Simulation summary

PdGe₀.₅Si₀.₅ (#62), statistically disordered mixed crystal
functional: r²SCAN
mixing energy: 4.7 meV/atom
interaction parameter: 0.038 eV per shared site
density: 8.42 g/cm³
volume above Vegard's law: 0.1 %

Ge₀.₉₅Cd₀.₀₅Se (#62), statistically disordered mixed crystal
functional: r²SCAN+rVV10
mixing energy: 10.8 meV/atom
interaction parameter: 0.456 eV per shared site
density: 5.38 g/cm³
volume above Vegard's law: -1.1 %